gaseous NEt3⁺ (doublet, cation of: triethylamine) was studied in ωB97X-D3(BJ), where its Hirshfeld charge on each CH3 group equals 0.12 e, its Hirshfeld charge on each CH2 group equals 0.18 e, its Hirshfeld charge on the N atom equals 0.10 e, its Hirshfeld spin population on each CH3 group equals 0.05, its Hirshfeld spin population on each CH2 group equals 0.07 and its Hirshfeld spin population on the N atom equals 0.65.
Within ωB97X-D3(BJ), gaseous NEt3 (name: triethylamine) is found to have a Hirshfeld charge on each CH3 group of 0.01 e, a least positive Hirshfeld charge on one CH2 group of 0.04 e, a most positive Hirshfeld charge on one CH2 group of 0.06 e and a Hirshfeld charge on the N atom of -0.16 e.